DFT results

r²SCAN predicts that RhPt3 (Pm-3m) (+2.4% biaxial strain in the (001) plane) (remark: without LO-TO splitting) has an ω_max(Γ) of 198 cm⁻¹.